DFT results

| compound | symmetry | method | K<sub>0</sub> [GPa] | lab value |
|---|---|---|---|---|
| zinc-blende gallium nitride | F-43m | r2SCAN | 197 | GaN (hexagonal, P63mc): bulk modulus 210 GPa (Voigt average of measured single-crystal stiffnesses) |
| CsSbO3 | R-3 | r²SCAN+rVV10 | 48 | - |